1. methylated amorphous SiO₂ with 2.8 Si-CH₃/nm² and 1.4 OH/nm² (model of SiOCH), tricarbonyl(trimethylenemethane)ruthenium adsorbed on a full inhibitor layer of butyl(dimethylamino)dimethylsilane (bound by SiMe2(nBu)(NMe2) + H* → SiC6H15* + C2H7N; 0.7 per nm²), in-plane cell area 1.45 nm², pressure of the gas 10 Pa: transition-state theory on HSE06-D3(BJ)//r²SCAN+rVV10 (remark: not checked against measurements; one patch of a glass that a learned potential made; the slab may have a lower form; with estimated vibrations) log10 of the equilibrium fractional coverage by the intact molecule, ignoring reactions (250 °C) -8.0
2. bare Ru(0001) slab, (cyclopentadienyl)tris(dimethylamido)hafnium adsorbed on a full inhibitor layer of pyridine (bound by pyridine → pyridine*; 2.5 per nm²), in-plane cell area 1.57 nm², pressure of the gas 10 Pa: transition-state theory on r²SCAN+rVV10 (remark: not checked against measurements; with estimated vibrations) log10 of the equilibrium fractional coverage by the intact molecule, ignoring reactions (250 °C) -6.5
3. β-Si₃N₄(0001) with mixed OH/NH termination (6.0 and 6.0 groups per nm², respectively), 3-hexyne adsorbed, in-plane cell area 1.50 nm², pressure of the gas 10 Pa: transition-state theory on rev-vdW-DF2//r²SCAN+rVV10 (remark: not checked against measurements; the slab has a lower form) log10 of the equilibrium fractional coverage by the intact molecule, ignoring reactions (250 °C) -8.1
4. amorphous Al₂O₃ with 7.2 OH/nm², dicarbonyl(methylcyclopentadienyl)(nitrosyl)molybdenum adsorbed on a full inhibitor layer of bis(dimethylamino)dimethylsilane (bound by SiMe2(NMe2)2 + H* → SiC4H12N* + C2H7N; 1.8 per nm²), less one molecule per cell,, in-plane cell area 1.11 nm², pressure of the gas 10 Pa: transition-state theory on ωB97M-V//r²SCAN+rVV10 (remark: not checked against measurements; one patch of a glass that a learned potential made; the slab has a lower form; with estimated vibrations) log10 of the equilibrium fractional coverage by the intact molecule, ignoring reactions (250 °C) -3.4
5. amorphous HfO2 with 6.7 OH per nm², thiophene adsorbed, 1.19 nm² cell, gas at 10 Pa: transition-state theory on r²SCAN+rVV10 (remark: not checked against measurements; one patch of a glass that a learned potential made) log10 of the equilibrium fractional coverage by the intact molecule, ignoring reactions (250 °C) -5.0
6. bare Mo(110), MoCl5 adsorbed on a full inhibitor layer of acetone (bound by acetone → C3H5O* + ½ H2; 4.6 per nm²), 1.54 nm² cell, gas at 10 Pa: transition-state theory on optB88-vdW//r²SCAN+rVV10 (remark: not checked against measurements; each molecule is taken to wait as the bound ion; the adsorbed precursor is ionized, so this holds only at about one per cell; with estimated vibrations) log10 of the equilibrium fractional coverage by the intact molecule, ignoring reactions (400 °C) -1.3
7. bare W(110) slab, Hf(NO3)4 adsorbed on a full inhibitor layer of acetic acid (bound by AcOH → C2H3O2* + ½ H2; 7.4 per nm²), in-plane cell area 1.48 nm², pressure of the gas 10 Pa: transition-state theory on optB88-vdW//r²SCAN+rVV10 (remark: not checked against measurements; the adsorbed precursor is ionized, so this holds only at about one per cell; with estimated vibrations) log10 of the equilibrium fractional coverage by the intact molecule, ignoring reactions (250 °C) -3.8
8. bare Cu(111) slab, tetrakis(dimethylamido)hafnium adsorbed on a full inhibitor layer of hexafluoroacetylacetone (enol) (bound by Hhfac → C5HO2F6* + ½ H2; 2.7 per nm²), in-plane cell area 1.48 nm², pressure of the gas 10 Pa: transition-state theory on rev-vdW-DF2//r²SCAN+rVV10 (remark: not checked against measurements; with estimated vibrations) log10 of the equilibrium fractional coverage by the intact molecule, ignoring reactions (250 °C) -11.3